formula, space group, case, functional, remark, result
monoclinic ordered Sr0.5Ca0.5YAu2Zn2, C2/m, -, SOGGA, "doubtful: the average over energy may be far from the value at the Fermi level itself, and can even change the other way", electronic density of states near the Fermi level (within about 0.4 eV) 0.624 states/eV per atom
monoclinic La-Mg-Ni-Ga compound LaMgNi2Ga2, C2/m, -, DFT (r2SCAN), -, electronic density of states near the Fermi level (within about 0.4 eV) 0.578 states/eV per atom; highest Gamma-point phonon wavenumber of the calculated cell 316.1 cm^-1
tetragonal CaLa2CSn, P4/mmm, -, BEEF-vdW, -, electronic density of states near the Fermi level (within about 0.4 eV) 0.351 states/eV per atom
MoRh, Cmmm, -, hybrid DFT (HSE06), -, electronic density of states near the Fermi level (within about 0.4 eV) 0.433 states/eV per atom
monoclinic AgGeSeS2, C2/m, -, BEEF-vdW, -, electronic density of states near the Fermi level (within about 0.4 eV) 0.438 states/eV per atom
Sn3TeSe8, R-3m, -, rVV10, -, electronic density of states near the Fermi level (within about 0.4 eV) 0.336 states/eV per atom
orthorhombic ordered Sn2.5Ge0.5C2, Imm2, -, hybrid DFT (HSE06), -, electronic density of states near the Fermi level (within about 0.4 eV) 0.063 states/eV per atom
tetragonal Mg-Y-Au compound MgYAu2, P4/mmm, -, DFT (r2SCAN), -, electronic density of states near the Fermi level (within about 0.4 eV) 0.462 states/eV per atom
trigonal BaSr2ZrAl2O9, P-3m1, (0001) plane strained biaxially by +1%, DFT (r2SCAN), -, electronic density of states near the Fermi level (within about 0.4 eV) 0.621 states/eV per atom; energy difference ΔE with respect to the unstrained lattice 2.401 meV/atom; average in-plane stress (tensile positive) 3.041 GPa
tetragonal La-Ag-Mg-In compound LaAgMg3In2, P-4m2, -, WC, -, "electronic density of states near the Fermi level (within about 0.4 eV) 0.477 states/eV per atom; E_mix (ref. LaAgIn5 and LaAgMg5, both P4/mmm) -96.32 meV/atom"
In6BiSb2Te2Se, C2/m, -, TPSS, -, electronic density of states near the Fermi level (within about 0.4 eV) 0.382 states/eV per atom
tetragonal Ta-V-Pt compound TaVPt2, P4/mmm, -, AM05, -, electronic density of states near the Fermi level (within about 0.4 eV) 0.767 states/eV per atom
rhombohedral cadmium tin selenide Cd5Sn3Se8, R-3m, -, DFT-LDA, -, electronic density of states near the Fermi level (within about 0.4 eV) 0.159 states/eV per atom
Sr2Bi3, C2/m, -, DFT (PBEsol), -, electronic density of states near the Fermi level (within about 0.4 eV) 0.420 states/eV per atom; highest Gamma-point phonon wavenumber of the calculated cell 127.1 cm^-1
orthorhombic TiWGe2Si2, F222, -, WC, -, electronic density of states near the Fermi level (within about 0.4 eV) 0.352 states/eV per atom
tetragonal ordered YZrZn0.5Cd1.5, I4mm, -, DFT (r2SCAN), -, "electronic density of states near the Fermi level (within about 0.4 eV) 0.796 states/eV per atom; highest Gamma-point phonon wavenumber of the calculated cell 184.5 cm^-1; E_mix (ref. YZrZn2 and YZrCd2, both P4/mmm) 15.37 meV/atom"
tetragonal yttrium lead oxide Y6Pb3O2, I4/mmm, -, hybrid DFT (HSE06), -, electronic density of states near the Fermi level (within about 0.4 eV) 0.430 states/eV per atom
monoclinic La6Sb3SeS2, C2/m, -, DFT (r2SCAN), -, "electronic density of states near the Fermi level (within about 0.4 eV) 0.450 states/eV per atom; highest Gamma-point phonon wavenumber of the calculated cell 190.6 cm^-1; E_mix (ref. La2SbSe and La2SbS, both P4/mmm) -0.854 meV/atom"
InPdCu2Sn8, I4/mmm, -, HSE12s, -, electronic density of states near the Fermi level (within about 0.4 eV) 0.409 states/eV per atom
monoclinic lutetium bismuth oxide Lu3BiO3, C2/m, -, DFT (PBEsol), -, electronic density of states near the Fermi level (within about 0.4 eV) 0.131 states/eV per atom; highest Gamma-point phonon wavenumber of the calculated cell 545.5 cm^-1
orthorhombic Cu-Sn-Rh compound Cu9Sn2Rh, Immm, -, SG4, -, "electronic density of states near the Fermi level (within about 0.4 eV) 0.436 states/eV per atom; E_mix (ref. Cu3Sn and Cu3Rh, both I4/mmm) -12.80 meV/atom"
monoclinic copper silver sulfide Cu7AgS4, Cm, -, vdW-DF-C09, doubtful: it relaxed to a cell whose proportions differ from the given one's by over 8%, electronic density of states near the Fermi level (within about 0.4 eV) 0.161 states/eV per atom
InGa2P2Sb, Cm, -, OFR2, -, electronic density of states near the Fermi level (within about 0.4 eV) 0.060 states/eV per atom
orthorhombic yttrium silver gallium silicide YAg2GaSi, Cmcm, -, BEEF-vdW, -, "electronic density of states near the Fermi level (within about 0.4 eV) 0.358 states/eV per atom; E_mix (ref. YAg2Si2 and YAg2Ga2, both I4/mmm) -1.872 meV/atom"